Calculated properties

With HSE06, we obtain for the (10-10) Mg3IrCu2 surface (space group #164) (11.4 Å film) (remark: doubtful: it includes the strain energy of another functional's geometry) a surface energy per unit area of 1.49 J m⁻².
Calculations on Nb3VO10 (space group #1) with HLE17 yield a theoretical VBM–CBM gap of 1.99 eV.
Calculations on the (001) Ca2CdO3 surface (space group #71) (20.0 Å film) with HSE06 yield a theoretical minimum vertical band gap of 2.622 eV.
With r2SCAN+SOC, we obtain for Mg2IrZn2 (space group #15) an electronic density of states near the Fermi level (within about 0.2 eV) of 0.367 states/eV per atom.